Formula  Symmetry  Case  Functional  Remark  Result
tetragonal MnPt5Sn  P4/mmm  -  r²SCAN with spin–orbit coupling  -  m_orb(Mn) for M ∥ c 0.039 Bohr magnetons; m_orb(Sn) for M ∥ c -0.005 Bohr magnetons; local orbital moment on Mn for spin quantisation along the a axis 0.024 Bohr magnetons; local orbital moment on Sn for spin quantisation along the a axis 0.000 Bohr magnetons
tetragonal CoIrGaAl  P4mm  -  r²SCAN  -  modulus of the iridium nuclear quadrupole coupling e²Qq/h 48.1 MHz; highest Ir NQR frequency 24.1 MHz
orthorhombic strontium zinc oxide  Pnma  chlorine on the oxygen site (Cl_O), 4c site (0.26, 0.25, 0.46), most favorable growth conditions for this defect  r²SCAN with HSE06 band edges  -  defect formation energy E^f for a mid-gap Fermi level 0.68 eV
tetragonal Sc5AuIn4  P4/mmm  197Au Mössbauer spectroscopy  r²SCAN  -  quadrupole splitting ΔEQ of Au 0.83 mm/s; Au-site Vzz 7.78 ×10²¹ V/m²; Au-site field-gradient asymmetry parameter 0.00
orthorhombic Rb2MoO3(SeO3)  Pnma  at T = 300 K  r²SCAN  -  lattice contribution to the thermal conductivity parallel to a 1.3 W m⁻¹ K⁻¹
tetragonal Ni(VO)2(PO4)2·4H2O  I4/m  at T = 300 K  r²SCAN+U  -  percentage share of four-phonon interactions in the scattering of heat-conducting phonons 10; 100 × κC/(κP + κC) 8
rhombohedral Hf2PtAl3  R-3m  -  r²SCAN  -  Hf-site Vzz -4.50 ×10²¹ V/m²; modulus of the hafnium nuclear quadrupole coupling e²Qq/h 366 MHz; highest Hf NQR frequency 78.5 MHz; Pt-site Vzz 12.1 ×10²¹ V/m²; Pt-site field-gradient asymmetry parameter 0.00
cubic SnTe3O8  Ia-3  tellurium-on-tin antisite defect (Te_Sn), Δμ at the growth limit of lowest defect ΔHf  r²SCAN with HSE06 band edges  further charges may be stable  E_f(q = +1, EF = E_VBM) -1.25 eV; E_f(q = 0, EF = E_VBM) 0.87 eV
tetragonal Rb3ZrF8  I-42m  -  HSE  -  magnitude of the largest F magnetic moment within atomic spheres 0.23 Bohr magnetons
trigonal cesium antimony bromide  P-3m1  -  revTPSS  -  formation energy -1.25 eV/atom
ZnMnCl4  P2/m  -  r²SCAN with spin–orbit coupling  -  m_orb(Mn) for M ∥ b 0.004 Bohr magnetons; Mn orbital moment for magnetization along [−0.09 0 1] 0.005 Bohr magnetons
tetragonal NiRhPdPt  I-4m2  -  r²SCAN with spin–orbit coupling  -  m_orb(Ni) for M ∥ c 0.066 Bohr magnetons; m_orb(Rh) for M ∥ c 0.066 Bohr magnetons; m_orb(Pd) for M ∥ c 0.010 Bohr magnetons; m_orb(Pt) for M ∥ c 0.127 Bohr magnetons; local orbital moment on Ni for spin quantisation along the a axis 0.057 Bohr magnetons; local orbital moment on Rh for spin quantisation along the a axis 0.068 Bohr magnetons
ZnAs (010) on top of ZnSnF6 (01-12)  -  -  r²SCAN+rVV10 with HSE06 band edges  -  valence-band offset (film minus the substrate) 6.29 eV; conduction-band offset (film minus the substrate) 0.88 eV
monoclinic zirconium dioxide  -  nitrogen–calcium defect pair (N_O–Ca_Zr)  HSE  -  pairing energy (EF = Ev + Eg/2, positive = bound) -0.64 eV; pairing energy (n-type limit, EF = Ec, positive = bound) -0.64 eV
hexagonal Zr3Ir2Sn3  P-62m  193Ir Mössbauer spectroscopy  r²SCAN  -  quadrupole splitting ΔEQ of Ir 2.59 mm/s; Ir-site Vzz 16.8 ×10²¹ V/m²; Ir-site field-gradient asymmetry parameter 0.00
triclinic RbMnH2Cl8  P-1  -  r²SCAN+U+rVV10  -  mh at 13° to [100] 0.53 m_0; mh* (18° from b) 2.2 m_0